First-principles data

monoclinic ordered Zr0.5Ti0.5Si (P2_1/m), (010) slab, 3.7 Å film | PBEsol | work function: 4.1 eV
monoclinic Ag-Cu-Al compound AgCuAl2 (P2/m), under +2.4% of biaxial strain in the (001) plane (on the ordered crystal's own axes) | LDA (VWN) | density of states within about 0.4 eV of the Fermi level: 0.327 states/eV per atom
orthorhombic vanadium boride V3B4 (Immm), (100) slab, 7.4 Å film | LDA | work function: 4.8 eV
Sc2Sb2SeS3Te2, sheet | PBE | energy of mixing from ScSbSe2Te and ScSbS2Te as such sheets: -16.28 meV/atom